Crystal; Symmetry; System; Theory; Remark; Result
m-HfO2; -; Si_{Hf}–Cu_{i} complex, charge +2, spin 1/2, about C1 symmetry, nucleus: O with 1 Cu at 1.92 Å and 3 Hf at 2.13 to 2.17 Å, 1.92 Å from the atom with the most spin; PBEsol on HSE06 geometries; -; "a_iso(¹⁷O) -21.9 MHz; ¹⁷O dipolar hyperfine coupling T (A∥ = a_iso + 2T) -15.7 MHz; C_Q(¹⁷O) -3.27 MHz; Voronoi spin population of the atom 0.092 electrons"
β-Si3N4 (10-10) facet taken from the bare state to a loading of 6.8 adsorbed HBr per nm²; -; reaction HBr(g) → HBr(surface, split or whole), 1.32 nm² surface cell; rev-vdW-DF2//r2SCAN+rVV10; "not checked against measurements; a rebuilt layer, which a real surface needn't reach"; "average reaction energy from zero to this coverage -2.47 eV; mean differential reaction energy over the coverage step from 4.5 per nm² to this coverage -0.56 eV"
reaction hfac* → CF3C(O)CC(CF3)O* + H* on Al/Cu-terminated η2-CuAl(001) (axes b < c < a); -; hfac: hexafluoroacetylacetonate; optB88-vdW//rev-vdW-DF2; "the same calculation in rev-vdW-DF2 missed its lab check; a much lower path may exist"; activation energy (E_a) relative to the adsorbed reactant state 1.91 eV
α-cristobalite SiO2(101) with 4.9 single silanols per nm²; -; "band of the O-H stretch of OH bonded to Hf (the 3rd highest in wavenumber of 3 such; one mode per cell) at the reacting site before the step Hf-O-H* + Zr(NMe2)4 → Hf-O-Zr(NMe2)3* + HNMe2 (earlier: HfCl4 binds at O-H and loses Cl as HCl, then H2O replaces the grafted group's Cl with OH, releasing HCl (three times)), 1.6 nm² cell"; r2SCAN+rVV10; not checked against measurements; IR intensity per cell with the field normal to the surface 20 km/mol
Al/W co-doped orthorhombic Pbcn Hf0.5Zr0.5O2 with 12.5% Al and 6.25% W on the cation sites; -; zero external stress, random alloy modelled by one Hf13Zr13Al4W2O64 SQS; r²SCAN; not checked against measurements; "short lattice constant of the pseudocubic cell 4.876 angstrom; intermediate pseudocubic lattice parameter 5.149 angstrom; largest pseudocubic lattice parameter 5.663 angstrom"
the aqueous cleavage of the Si-N bond of Si(OH)3-NHSiH3 (a cluster model of silicon nitride) by acid hydrolysis with H3O⁺; -; 4 further explicit waters, etchant at 1 mol/L, associative path; ωB97M-V/SMD//B3LYP-D4; this method missed its lab check; "ΔE_elec of the reactant complex vs. separated reactants -49.6 kJ mol⁻¹; ΔE_elec of TS1 (Si-O formation) vs. separated reactants -44.2 kJ mol⁻¹; first-intermediate (adduct) electronic energy relative to the free reactants -60.1 kJ mol⁻¹; electronic energy of the second transition state (hydrogen transfer) with respect to the isolated reactants -45.7 kJ mol⁻¹; ΔE_el(separated reactants → adduct IM2) -51.1 kJ mol⁻¹; ΔE_el of the Si–N bond-breaking transition state TS3 vs. separated reactants -42.0 kJ mol⁻¹"
bare WC(0001), ending in W; -; ordered monolayer of the carboxylic acid C19H38O2 (R-COOH → RCOO* + ½ H2, R = octadecyl), 3.9 molecules per nm², 2 per cell; optB88-vdW on rev-vdW-DF2 geometries; "not checked against measurements; noisy by about 0.05 eV"; work function of the unfunctionalized surface 5.10 eV
4H-SiC; P6_3mc; P substitutional on Si neighboring a vanadium substitutional on Si, 4H polytype, charge state +1, S = 1/2, both on quasi-cubic Si sites, approximately C1 symmetry; PBEsol on HSE06 geometries; -; "spin population summed over all C atoms 0.00 electrons; spin population summed over all P atoms 0.01 electrons; spin population summed over all Si atoms 0.08 electrons; spin population summed over all V atoms 0.90 electrons"